Computed values

[DFT-r2SCAN] Sc3UN4 in Cmmm: volumetric mass density = 7.25 g/cm^3, energy above the lowest-energy combination of other phases = 45 meV/atom, cohesive energy = 6.56 eV atom⁻¹, electronic DOS g(EF) = 0.30 per eV per atom
[DFT-r2SCAN] TbTaO4 in C2/c: volumetric mass density = 9.04 g/cm^3, energy above the lowest-energy combination of other phases = -66 meV/atom
[DFT-r2SCAN] NbAl2 in P6_3/mmc: volumetric mass density = 5.17 g/cm^3, cohesive energy = 4.90 eV atom⁻¹, electronic DOS g(EF) = 0.595 per eV per atom
[DFT-r2SCAN] Co5Si in Pmmn: volumetric mass density = 8.25 g/cm^3, energy above the lowest-energy combination of other phases = 72 meV/atom, cohesive energy = 4.80 eV atom⁻¹, electronic DOS g(EF) = 0.67 per eV per atom
[DFT-r2SCAN] Rh2Bi3 in P6_3/mmc: volumetric mass density = 11.82 g/cm^3, energy above the lowest-energy combination of other phases = 99 meV/atom, cohesive energy = 3.66 eV atom⁻¹, electronic DOS g(EF) = 0.55 per eV per atom
[r2SCANh] Ca8Ti15SiO40 in Cm: volumetric mass density = 3.51 g/cm^3, energy above the lowest-energy combination of other phases = 44 meV/atom
[DFT-r2SCAN] TaV2C in Cmcm: volumetric mass density = 9.71 g/cm^3, cohesive energy = 6.63 eV atom⁻¹, electronic DOS g(EF) = 0.563 per eV per atom
[r2SCAN+U] tetragonal barium molybdate(VI): volumetric mass density = 4.91 g/cm^3, energy above the lowest-energy combination of other phases = -113 meV/atom; vs measured: density 4.975 g/cm³ (298 K)
[r2SCAN+rVV10] RhSn2 in Cmce: volumetric mass density = 9.31 g/cm^3, energy above the lowest-energy combination of other phases = -33 meV/atom, cohesive energy = 4.69 eV atom⁻¹, electronic DOS g(EF) = 0.29 per eV per atom; vs measured: RhSn2 (CoGe2 type): density 9.39 g/cm³ (low-temperature form)
[DFT-r2SCAN] Tl6Te3S in C2/m: volumetric mass density = 8.09 g/cm^3, energy above the lowest-energy combination of other phases = 31 meV/atom, cohesive energy = 2.55 eV atom⁻¹
[r2SCAN+rVV10] Cu2HgIn2S5 in Cm: volumetric mass density = 5.46 g/cm^3, energy above the lowest-energy combination of other phases = 15 meV/atom, cohesive energy = 3.51 eV atom⁻¹
[r2SCAN+rVV10] InGeO3 in P-31m: volumetric mass density = 5.40 g/cm^3, energy above the lowest-energy combination of other phases = 118 meV/atom, cohesive energy = 4.73 eV atom⁻¹
[DFT-r2SCAN] ringwoodite (dimagnesium silicate): volumetric mass density = 3.58 g/cm^3, energy above the lowest-energy combination of other phases = 53 meV/atom, cohesive energy = 5.80 eV atom⁻¹; vs measured: density 3.549 g/cm³ (γ, 298 K)
[r2SCAN+rVV10] mercury polonide in Fm-3m: volumetric mass density = 11.41 g/cm^3, energy above the lowest-energy combination of other phases = 56 meV/atom, cohesive energy = 1.58 eV atom⁻¹, electronic DOS g(EF) = 0.60 per eV per atom; vs measured: density 11.1 g/cm³ (halite type)
[DFT-r2SCAN] CeCo9Si4 in I4/mcm: volumetric mass density = 7.60 g/cm^3, energy above the lowest-energy combination of other phases = -5 meV/atom, cohesive energy = 5.05 eV atom⁻¹, electronic DOS g(EF) = 0.42 per eV per atom
[DFT-r2SCAN] calcium scandium oxide in Pnma: volumetric mass density = 3.92 g/cm^3, energy above the lowest-energy combination of other phases = -17 meV/atom, cohesive energy = 6.76 eV atom⁻¹; vs measured: density 3.89 g/cm³
[DFT-r2SCAN] InAl2N3 in P6_3mc: volumetric mass density = 4.84 g/cm^3, energy above the lowest-energy combination of other phases = 115 meV/atom, cohesive energy = 5.00 eV atom⁻¹
[DFT-r2SCAN] Mn3ZnC in Pm-3m: volumetric mass density = 6.41 g/cm^3, energy above the lowest-energy combination of other phases = -27 meV/atom, cohesive energy = 3.87 eV atom⁻¹, electronic DOS g(EF) = 0.38 per eV per atom
[r2SCAN+rVV10] BaPd2BiSb in P2_1/m: volumetric mass density = 9.04 g/cm^3, energy above the lowest-energy combination of other phases = -13 meV/atom, cohesive energy = 4.10 eV atom⁻¹, electronic DOS g(EF) = 0.48 per eV per atom
[DFT-HSE06] Ba7Cu24MgO32 in Fmm2: volumetric mass density = 5.32 g/cm^3, energy above the lowest-energy combination of other phases = 37 meV/atom
[r2SCAN+rVV10] Cs2NaGaP2 in Ibam: volumetric mass density = 4.07 g/cm^3, cohesive energy = 2.76 eV atom⁻¹; vs measured: Cs2NaGaP2 (phase not stated): density 4.01 g/cm³ (orthorhombic, X-ray density)
[r2SCAN+rVV10] BaGa2As2 in P2_1/c: volumetric mass density = 5.56 g/cm^3, energy above the lowest-energy combination of other phases = -31 meV/atom, cohesive energy = 3.69 eV atom⁻¹; vs measured: BaGa2As2 (phase not stated): density 5.53 g/cm³ (200 K, calculated from X-ray cell)
[DFT-r2SCAN] CrIr7N16 in P1: volumetric mass density = 12.33 g/cm^3, energy above the lowest-energy combination of other phases = 323 meV/atom, cohesive energy = 5.16 eV atom⁻¹, electronic DOS g(EF) = 0.13 per eV per atom
[DFT-r2SCAN] Zr2Ti3Si4 in P21/c: volumetric mass density = 4.99 g/cm^3, energy above the lowest-energy combination of other phases = -76 meV/atom, cohesive energy = 5.86 eV atom⁻¹, electronic DOS g(EF) = 0.56 per eV per atom